Formula	Symmetry	System	Theory	Remark	Result
PtAg3	-	film, in (11-20) orientation,, thickness ≈ 8 Å, indexed as {110} in the underlying cubic cell, Cu substituted for the outermost Ag	HSEsol	doubtful	DOS near E_F (about ±0.2 eV) 0.260 states/eV per atom
YScPd	P-62m	(10-10) surface, 12.2 Å film	GGA-PBEsol	-	DOS near E_F (about ±0.2 eV) 1.342 states/eV per atom
Ta2MoPd	P4/mmm	-	r2SCAN-L	-	DOS near E_F (about ±0.2 eV) 0.839 states/eV per atom; average Fermi velocity 4.137 10⁵ m/s
Zr2TaSe6	C2/m	-	r²SCAN	-	DOS near E_F (about ±0.2 eV) 0.326 states/eV per atom
LiSnS2	R-3m	-	HSE	-	DOS near E_F (about ±0.2 eV) 0.313 states/eV per atom; average Fermi velocity 5.499 10⁵ m/s
MoVS3Se	Cm	freestanding sheet, 2-layer slab	vdW-DF3-opt1	-	DOS near E_F (about ±0.2 eV) 0.569 states/eV per atom
Sc3RhIn3Sn2	P-62m	(10-10)-oriented surface, 12.7 Å thin film	r²SCAN	-	DOS near E_F (about ±0.2 eV) 0.475 states/eV per atom
Y2InSn2	P4/mbm	-	GGA-PBEsol	doubtful	DOS near E_F (about ±0.2 eV) 0.565 states/eV per atom
SrAuBi2	P4/nmm	-	HSE	-	DOS near E_F (about ±0.2 eV) 0.444 states/eV per atom
Ni6AuZn5	P2/m	(001)-oriented surface, 6.2 Å thin film	BEEF-vdW	-	DOS near E_F (about ±0.2 eV) 0.753 states/eV per atom
Hf6N5	C2/m	(110)-oriented surface, 9.1 Å thin film	GGA-PBEsol	-	DOS near E_F (about ±0.2 eV) 0.429 states/eV per atom
Ru2Si	C2/m	(100)-oriented surface, 19.4 Å thin film	MGGAC	-	DOS near E_F (about ±0.2 eV) 0.683 states/eV per atom